HSE06 run on BaZn2O3 [Cmc21] finished: calculated minimum direct energy gap = 3.53 eV
r2SCAN, Reuss's bound at 300 K run on Ir finished: r2SCAN Reuss-averaged bulk modulus at room temperature = 366.4 GPa; vs measured: bulk modulus 370.37 GPa (cubic, 298 K)
r2SCAN run on Ca2AgO3 [C2/m] finished: maximum on-site magnetic moment = 0.18 Bohr magnetons, net magnetization = 0.00 T, energetic preference for ferromagnetism over the lowest-lying alternative ordering = -10 meV per magnetic atom
Boltzmann equation in r2SCAN+rVV10 run on Cu3BS4 [I-42m] (remark: without scattering by electrons; metallic, and in good metals electrons carry most of the heat; the lattice part leaves out scattering by electrons, so may be too high) finished: electronic part of the thermal conductivity (WF law, r2SCAN, 300 K) = 23.00 W/m·K, r2SCAN Boltzmann-transport lattice thermal conductivity anisotropy (highest/lowest direction) at room temperature = 1.01, lowest directional κ_L at room temperature (r2SCAN, phonon BTE) = 11.31 W/m·K, mean phonon thermal conductivity κ_ph at room temperature calculated using r2SCAN with van der Waals corrections = 11.4 W/m·K
r2SCAN, from the optical spectrum run on Sc6Fe2Al [No. 71] finished: Drude plasma frequency = 1.62 eV
r2SCAN run on cubic GaMo4Se8 finished: calculated minimum direct energy gap = 0.33 eV
a learned potential, quasi-harmonic to first order, on a structure that the potential relaxed and DFT didn't run on Ca4MnTiO8 [No. 2] finished: α_L (directional avg., 300 K, ML potential) = 11.4 ppm/°C, average coefficient of linear thermal expansion between 300 and 1000 K from a machine-learned interatomic potential = 13.0 ppm/°C, thermodynamic Grüneisen parameter at room temperature computed with a machine-learned interatomic potential = 1.90, MLIP-predicted isochoric thermal pressure coefficient at room temperature = 5.20 MPa/K
r2SCAN+rVV10 run on TiSn4O10 [No. 2] finished: atomic volume = 12 A^3/atom
r2SCAN run on CF-type CaAl2O4 finished: calculated electronic band gap = 5.5 eV
phonons alone in r2SCAN, at 300 K run on Ti3Ga2N [No. 213] finished: electronic mean free path ℓ at room temperature from r²SCAN, with any spin–orbit coupling correction included = 3.7 nm, intrinsic (phonon-limited) resistivity ρ_e-ph at room temperature (r²SCAN plus SOC correction, if any) = 71.57 μΩ-cm
r2SCAN run on Cr2Mn3Ga [P4/mmm], (001) surface finished: γ_surf = 1.4 J/m^2
r2SCAN+U run on GaV2O6 [No. 8] finished: atomic volume = 12 A^3/atom
Boltzmann equation in r2SCAN+U run on CaMn6SiO12 [No. 142], temperature: 300 finished: r2SCAN+U BTE mode-averaged phonon linewidth normalized by frequency at room temperature = 2.36 %, wave-like tunneling fraction of the lattice thermal conductivity at room temperature from the Boltzmann transport equation with r2SCAN+U = 31.68 %
HSE06 with spin-orbit coupling where it matters, at 300 K run on SbAsSe3 [Pnma], carriers: holes finished: m*_DOS,h (HSE06) = 2.16 m_e
r2SCAN run on ordered In0.75Ga0.25P [No. 121] finished: ρ = 4.60 g/cm³, energy relative to competing phases = 11 meV atom⁻¹, cohesive energy E_c = 3.35 eV/atom
HSE06, on the structure from r2SCAN+U run on kagome-staircase Ni3V2O8 finished: ion-clamped dielectric constant = 4.71